Calculated properties

Within LAK on r2SCAN geometries, a Ga atom (bonded to 5 O at 1.88 to 2.02 Å) in amorphous oxide of In and Ga in the atomic ratio 2:1 (quenched sample no. 6, free of defects) (remark: such values missed their lab check; a learned potential made the glass) is found to have a quadrupole coupling C_Q of ⁷¹Ga of 8.4 MHz.
A Ga atom (neighbours O at 1.87, 1.87, 1.95, 1.98 and 2.20 Å; nearest metal Ga at 2.89 Å; 2.14 Å from the defect) at an O vacancy (charge +2; the missing O was bonded to 2 In and 2 Ga; nearest metals Ga at 2.0 Å, Ga at 2.1 Å, In at 2.4 Å, In at 2.5 Å and Ga at 3.2 Å) in amorphous oxide of In and Ga in the atomic ratio 1:1 was studied in LAK on r2SCAN geometries (remark: such values missed their lab check; a learned potential made the glass), where its quadrupole coupling C_Q of ⁷¹Ga equals -24.7 MHz and its field-gradient asymmetry η equals 0.08.
A Ga atom (neighbours O at 1.85, 1.85, 1.87 and 1.87 Å; nearest metal Ga at 3.07 Å; 2.13 Å from the defect) at an O vacancy (charge +2; the missing O was bonded to 3 Ga; nearest metals Ga at 1.6 Å, Ga at 2.0 Å, Ga at 2.1 Å, In at 2.9 Å and Ga at 3.6 Å) in amorphous oxide of In and Ga in the atomic ratio 1:5 was studied in DFT-r2SCAN (remark: such values missed their lab check; a learned potential made the glass), where its quadrupole coupling C_Q of ⁷¹Ga equals 24.9 MHz and its field-gradient asymmetry η equals 0.04.
A Ga atom (bonded to 5 O; 2.80 Å from the defect) at interstitial H (charge -1; as H on metal; nearest metals Ga at 1.7 Å, Zn at 1.8 Å, Ga at 2.8 Å, Ga at 3.0 Å and Ga at 3.1 Å) in amorphous In-Ga-Zn oxide (In:Ga:Zn = 1:4:1) was studied in DFT-r2SCAN (remark: such values missed their lab check; a learned potential made the glass; usually not the lowest form at this charge), where its quadrupole coupling C_Q of ⁷¹Ga equals -14.5 MHz and its field-gradient asymmetry η equals 0.69.
A Ga atom (bonded to 5 O at 1.88 to 1.99 Å) in amorphous oxide of In and Ga in the atomic ratio 1:2 (quenched sample no. 5, free of defects) was studied in LAK on r2SCAN geometries (remark: such values missed their lab check; a learned potential made the glass), where its quadrupole coupling C_Q of ⁷¹Ga equals 9.3 MHz.
Within HSE06 on r2SCAN geometries, a Ga atom (bonded to 5 O; 3.83 Å from the defect) at an O vacancy (charge +2; the missing O was bonded to 2 In, 1 Ga and 1 Zn; nearest metals Ga at 2.1 Å, In at 2.3 Å, Zn at 2.6 Å, In at 3.1 Å and Zn at 3.3 Å) in a-In–Ga–Zn–O with cation ratio In:Ga:Zn = 1:2:1 (remark: such values missed their lab check; a learned potential made the glass) is found to have a quadrupole coupling C_Q of ⁷¹Ga of 11.6 MHz.
A Ga atom (bonded to 4 O at 1.82 to 1.91 Å) (the lower in coupling of 2 such) in amorphous oxide of Ga and Zn in the atomic ratio 5:1 (quenched sample no. 3, free of defects) was studied in r2SCAN with semicore states (remark: such values missed their lab check; a learned potential made the glass), where its quadrupole coupling C_Q of ⁷¹Ga equals 19.1 MHz.
Within LAK on r2SCAN geometries, a Ga atom (bonded to 4 O; to 5 O without the defect; 2.68 Å from the defect) at interstitial H (charge +1; as a hydroxyl; nearest metals Ga at 2.4 Å, Ga at 2.7 Å, Ga at 2.7 Å, Ga at 3.4 Å and In at 3.5 Å) in a-In–Ga–Zn–O with cation ratio In:Ga:Zn = 2:3:1 (remark: such values missed their lab check; a learned potential made the glass) is found to have a quadrupole coupling C_Q of ⁷¹Ga of 23.5 MHz.
Within LAK on r2SCAN geometries, a Ga atom (bonded to 4 O; 3.73 Å from the defect) at an O vacancy holding two H (charge +2; as one H on metal and a hydroxyl; the missing O was bonded to 1 Ga and 3 Zn; nearest metals Zn at 1.7 Å, Zn at 2.0 Å, Zn at 2.9 Å, Ga at 3.0 Å and Zn at 3.1 Å) in amorphous oxide of Ga and Zn in the atomic ratio 1:2 (remark: such values missed their lab check; a learned potential made the glass; includes a lasting rearrangement of the glass) is found to have a quadrupole coupling C_Q of ⁷¹Ga of -13.6 MHz.
A Ga atom (bonded to 5 O; 3.62 Å from the defect) at an O vacancy with one H 3.0 Å away (charge -1; as H on metal; the missing O was bonded to 3 Ga; the metals nearest to the vacant site are Ga at 1.0 Å, Ga at 1.8 Å, Ga at 2.5 Å, Ga at 3.0 Å and Ga at 3.2 Å) in amorphous Ga2O3 was studied in HSE06 on r2SCAN geometries (remark: such values missed their lab check; a learned potential made the glass; metals trap two of the electrons; includes a lasting rearrangement of the glass; the sign means little, as η is near 1), where its quadrupole coupling C_Q of ⁷¹Ga equals 13.0 MHz.
Within HSE06 on r2SCAN geometries, a Ga atom (bonded to 4 O; 3.52 Å from the defect) at an O vacancy holding one H (charge -1; as H on metal; the missing O was bonded to 2 Ga and 1 Zn; nearest metals Ga at 1.8 Å, Ga at 1.8 Å, Zn at 2.4 Å, Zn at 3.0 Å and Zn at 3.3 Å) in amorphous oxide of Ga and Zn in the atomic ratio 1:1 (remark: such values missed their lab check; a learned potential made the glass; metals trap two of the electrons; the sign means little, as η is near 1) is found to have a quadrupole coupling C_Q of ⁷¹Ga of 10.5 MHz.
Within DFT-r2SCAN, a Ga atom (bonded to 4 O; 3.60 Å from the defect) at an O vacancy holding one H (charge -1; as H on metal; the missing O was bonded to 3 Ga; nearest metals Ga at 1.5 Å, Ga at 1.7 Å, Ga at 2.1 Å, Zn at 3.6 Å and Ga at 3.6 Å) in amorphous oxide of Ga and Zn in the atomic ratio 2:1 (remark: such values missed their lab check; a learned potential made the glass; metals trap two of the electrons) is found to have a quadrupole coupling C_Q of ⁷¹Ga of -11.7 MHz and a field-gradient asymmetry η of 0.72.
Within LAK on r2SCAN geometries, a Ga atom (bonded to 5 O; to 4 O without the defect; 3.93 Å from the defect) at an O vacancy (charge 0; the missing O was bonded to 3 In and 1 Ga; nearest metals In at 1.9 Å, In at 2.1 Å, In at 2.4 Å, Ga at 2.4 Å and Ga at 3.7 Å) in a-In–Ga–Zn–O with cation ratio In:Ga:Zn = 3:2:1 (remark: such values missed their lab check; a learned potential made the glass; it may ionize in a larger cell) is found to have a quadrupole coupling C_Q of ⁷¹Ga of -7.9 MHz.